DFT results

the gas-phase reaction [Al(NHMe)3]2 → 2 Al(NHMe)3 by PBE0-D3(BJ) (remark: not checked against measurements) -> dissociation enthalpy at 298 K 227.2 kJ/mol, reaction entropy at 298 K and 1 bar 205 J/(mol K)
gas-phase reaction [MoEt4]2 → 2 MoEt4 by PBE0-D3(BJ) (remark: not checked against measurements; a ground state's spin is unsure; the dimer is a loose pair) -> dissociation enthalpy at 298 K 25.2 kJ/mol, reaction entropy at 298 K and 1 bar 187 J/(mol K)
gas-phase reaction [Mg(OiPr)2]2 → 2 Mg(OiPr)2 by ωB97M(2)//PBE0-D3(BJ) (remark: not checked against measurements) -> dissociation enthalpy at 298 K 292.5 kJ/mol
gas-phase reaction [Mg(vinyl)2]2 → 2 Mg(vinyl)2 by ωB97M(2)//PBE0-D3(BJ) (remark: not checked against measurements) -> dissociation enthalpy at 298 K 137.4 kJ/mol
gas-phase reaction [Mo(NEtMe)4]2 → 2 Mo(NEtMe)4 by ωB97M(2)//PBE0-D3(BJ) (remark: not checked against measurements; the dimer is a loose pair) -> dissociation enthalpy at 298 K 27.8 kJ/mol
the gas-phase reaction [ZnHMe]2 → 2 ZnHMe by ωB97M-V//PBE0-D3(BJ) (remark: not checked against measurements) -> dissociation enthalpy at 298 K 32.2 kJ/mol, Gibbs energy of reaction at 298 K and 1 bar -5 kJ/mol, Gibbs energy of reaction at 500 K and 1 bar -35 kJ/mol, Gibbs energy of reaction at 700 K and 1 bar -65 kJ/mol
the gas-phase reaction Ru2Cl4(CO)6 → 2 RuCl2(CO)3 by ωB97M(2)//PBE0-D3(BJ) (remark: not checked against measurements) -> dissociation enthalpy at 298 K 235.1 kJ/mol
gas-phase reaction [B(SiH3)3]2 → 2 B(SiH3)3 by ωB97M-V//PBE0-D3(BJ) (remark: not checked against measurements) -> dissociation enthalpy at 298 K 224.9 kJ/mol, Gibbs energy of reaction at 298 K and 1 bar 153 kJ/mol, Gibbs energy of reaction at 500 K and 1 bar 106 kJ/mol, Gibbs energy of reaction at 700 K and 1 bar 60 kJ/mol
gas-phase reaction [TiMe4]2 → 2 TiMe4 by ωB97M-V//PBE0-D3(BJ) (remark: not checked against measurements; unsure, as CCSD(T) disagrees) -> dissociation enthalpy at 298 K 2.6 kJ/mol, Gibbs energy of reaction at 298 K and 1 bar -61 kJ/mol, Gibbs energy of reaction at 500 K and 1 bar -101 kJ/mol, Gibbs energy of reaction at 700 K and 1 bar -140 kJ/mol
gas-phase reaction [SrF2]2 → 2 SrF2 by CCSD(T)//PBE0-D3(BJ) (remark: not checked against measurements) -> dissociation enthalpy at 298 K 293.1 kJ/mol
gas-phase reaction [LaPh3]2 → 2 LaPh3 by ωB97M-V//PBE0-D3(BJ) (remark: not checked against measurements) -> dissociation enthalpy at 298 K 287.5 kJ/mol, Gibbs energy of reaction at 298 K and 1 bar 212 kJ/mol, Gibbs energy of reaction at 500 K and 1 bar 159 kJ/mol, Gibbs energy of reaction at 700 K and 1 bar 107 kJ/mol
gas-phase reaction [Sc(NEtMe)3]2 → 2 Sc(NEtMe)3 by ωB97M(2)//PBE0-D3(BJ) (remark: not checked against measurements) -> dissociation enthalpy at 298 K 256.4 kJ/mol
gas-phase reaction [GaCl2Br]2 → 2 GaCl2Br by CCSD(T)//PBE0-D3(BJ) -> dissociation enthalpy at 298 K 93.0 kJ/mol
gas-phase reaction [MoMe5]2 → 2 MoMe5 by ωB97M-V//PBE0-D3(BJ) (remark: not checked against measurements; spin-contaminated; a ground state's spin is unsure; the dimer is a loose pair) -> dissociation enthalpy at 298 K 12.8 kJ/mol, Gibbs energy of reaction at 298 K and 1 bar -35 kJ/mol, Gibbs energy of reaction at 500 K and 1 bar -72 kJ/mol, Gibbs energy of reaction at 700 K and 1 bar -109 kJ/mol
gas-phase reaction [Mo(OEt)4]2 → 2 Mo(OEt)4 by r²SCAN-D4//PBE0-D3(BJ) (remark: not checked against measurements; a ground state's spin is unsure) -> dissociation enthalpy at 298 K 184.0 kJ/mol
gas-phase reaction [ZnMe(SMe)]2 → 2 ZnMe(SMe) by PBE0-D3(BJ) (remark: not checked against measurements) -> dissociation enthalpy at 298 K 107.4 kJ/mol, reaction entropy at 298 K and 1 bar 176 J/(mol K)
gas-phase reaction [Cu(OEt)]2 → 2 Cu(OEt) by CCSD(T)//PBE0-D3(BJ) (remark: not checked against measurements) -> dissociation enthalpy at 298 K 251.5 kJ/mol
gas-phase reaction [In(NEtMe)]2 → 2 In(NEtMe) by ωB97M-V//PBE0-D3(BJ) in PySCF (remark: not checked against measurements) -> dissociation enthalpy at 298 K 117.7 kJ/mol
gas-phase reaction [AlHMe2]2 → 2 AlHMe2 by r²SCAN-D4//PBE0-D3(BJ) (remark: not checked against measurements) -> dissociation enthalpy at 298 K 155.1 kJ/mol
the gas-phase reaction [ScH3]2 → 2 ScH3 by r²SCAN-D4//PBE0-D3(BJ) (remark: not checked against measurements) -> dissociation enthalpy at 298 K 283.4 kJ/mol
gas-phase reaction [In(OEt)3]2 → 2 In(OEt)3 by ωB97M(2)//PBE0-D3(BJ) (remark: not checked against measurements) -> dissociation enthalpy at 298 K 232.4 kJ/mol
gas-phase reaction W2O2Cl8 → 2 WOCl4 by optB88-vdW//PBE0-D3(BJ) (remark: not checked against measurements) -> dissociation enthalpy at 298 K 36.4 kJ/mol
the gas-phase reaction [InH2(NEtMe)]2 → 2 InH2(NEtMe) by CCSD(T)//PBE0-D3(BJ) (remark: not checked against measurements) -> dissociation enthalpy at 298 K 207.8 kJ/mol
gas-phase reaction [ZnFCl]2 → 2 ZnFCl by ωB97M-V//PBE0-D3(BJ) (remark: not checked against measurements) -> dissociation enthalpy at 298 K 133.1 kJ/mol, Gibbs energy of reaction at 298 K and 1 bar 89 kJ/mol, Gibbs energy of reaction at 500 K and 1 bar 56 kJ/mol, Gibbs energy of reaction at 700 K and 1 bar 24 kJ/mol